Computed values

r²SCAN with HSE06 band edges run on h-yttrium indate, interstitial In (Inᵢ), defect formation energy minimized over growth conditions (remark: further charges may be stable) finished: E_form (EF at midgap) = 1.46 eV
r²SCAN with HSE06 band edges run on O9 P2 Sr2 Ti1 (Cc), interstitial Ti (Tiᵢ), defect formation energy minimized over growth conditions (remark: further charges may be stable) finished: E_form (EF at midgap) = -0.38 eV
r²SCAN+rVV10 with HSE06 band edges run on Au2 K2 S4 Sn1 (P1̄), Mn substituting for Sn (MnSn), defect formation energy minimized over growth conditions finished: E_form (EF at midgap) = 0.78 eV
r²SCAN with HSE06 band edges run on Ag1 As1 O5 Sn1 (C2/c), Mn substituting for Sn (MnSn), atomic chemical potentials pinned by the products of host decomposition (remark: further charges may be stable) finished: E_form (EF at midgap) = 0.63 eV
r²SCAN with HSE06 band edges run on HfO2 (Pca21), Al on Hf's site, in the growth that favours it most (remark: further charges may be stable) finished: E_form (EF at midgap) = 0.77 eV
r²SCAN with HSE06 band edges run on Au1 O3 Sb1 (C2/m), Au on the Sb site (AuSb), atomic chemical potentials pinned by the products of host decomposition (remark: The perfect crystal gains by a distortion that a defect or a carrier set off in another calculation, so it is probably unstable at 0 K, and these numbers are for the undistorted form) finished: E_form (EF at midgap) = 1.35 eV
r²SCAN with HSE06 band edges run on Ba1 O9 Te1 W2 (P2₁), Nb substituting for W (NbW), 2a site at x = 0.28, y = 0.52, z = 0.26, growth conditions giving the lowest defect formation energy finished: E_form (EF at midgap) = 0.89 eV
r²SCAN with HSE06 band edges run on BiNbO4 (P-1), Sn on Bi's site, site 2i at 0.22 0.17 0.13, in the growth that favours it most finished: E_form (EF at midgap) = 0.40 eV
r²SCAN with HSE06 band edges run on Nb2MoO8 (P1), F on O's site, site 1a at 1.0 0.55 0.0, in the growth that favours it most (remark: further charges may be stable) finished: E_form (EF at midgap) = -0.93 eV
r²SCAN with HSE06 band edges run on rutile MgF2 (P42/mnm), Zn on Mg's site, in the growth that favours it most finished: E_form (EF at midgap) = 0.02 eV
r²SCAN with HSE06 band edges run on tetragonal YNbO4 (I41/a), Y on Nb's site, in the growth that favours it most finished: E_form (EF at midgap) = 0.27 eV
r²SCAN with HSE06 band edges run on double perovskite Sr₂InNbO₆ (P2₁/c), Mg substituting for In (MgIn), defect formation energy minimized over growth conditions finished: E_form (EF at midgap) = -0.34 eV
r²SCAN with HSE06 band edges run on In2 O7 Ti2 (C2/m), Nb substituting for Ti (NbTi), defect formation energy minimized over growth conditions (remark: further charges may be stable) finished: E_form (EF at midgap) = -0.72 eV
r²SCAN with HSE06 band edges run on Al3 N1 O3 (R3̄m), F substituting for O (FO), defect formation energy minimized over growth conditions (remark: further charges may be stable) finished: E_form (EF at midgap) = 0.68 eV
r²SCAN with HSE06 band edges run on Cs1 Na1 O3 Ti1 (Cmcm), Al substituting for Ti (AlTi), defect formation energy minimized over growth conditions finished: E_form (EF at midgap) = 0.98 eV
r²SCAN with HSE06 band edges run on Hf2ON2 (I4/mmm), O on N's site, in the growth that favours it most (remark: further charges may be stable) finished: E_form (EF at midgap) = 0.02 eV